Calculated properties

Formula  Case  Theory  Remark  Result
amorphous multicomponent oxide with In, Ga and Zn cations in a mole ratio of 1:3:2  O atom (neighbours Ga at 1.90 Å (which has 5 O), Ga at 1.96 Å (5 O), Zn at 2.03 Å (4 O), Zn at 2.12 Å (5 O); 2.67 Å from the defect) at interstitial H (charge 0; as H on metal; nearest metals Zn at 1.6 Å, Ga at 2.5 Å, Zn at 2.8 Å, Ga at 3.0 Å and In at 3.2 Å)  LAK on r2SCAN geometries  a learned potential made the glass; the structure isn't a minimum in HSE06; this form is never the stable one in HSE06  atomic s spin population ρs in the PAW sphere 0.004 electrons; on-site p spin magnetisation within the PAW radius 0.088 electrons
SiI(ads) + H(ads) → HI(ads) + Si(ads) on Si-terminated tetragonal MoSi2(112)  -  harmonic transition-state theory on RPBE//rev-vdW-DF2  the surface itself rearranges; only an estimate, as no saddle converged  log10 of the forward rate constant in site⁻¹ s⁻¹ at 200 °C and unit coverages -1.2; log10 of the forward rate constant in site⁻¹ s⁻¹ at 300 °C and unit coverages 1.2; log10 of the forward rate constant in site⁻¹ s⁻¹ at 400 °C and unit coverages 3.0